{"formula": "InAlPSb", "sg": "Pmc21", "xc": "DFT-PBEsol", "remark": "doubtful", "one-third of the trace of the high-frequency dielectric tensor": 12.02, "long-wavelength refractive index n_∞ averaged over polarisation directions": 3.468}